Task: estimate the PET-OMat-S (machine-learned potential) result for Cd<sub>7</sub>SSe<sub>5</sub>Te [R3m, #160].
Answer: atomic volume 24 Å³/atom

Task: estimate the OFR2 result for MgTaCo<sub>4</sub>Ga<sub>2</sub> [P4/mmm, #123].
Answer: calculated band gap 0.0 eV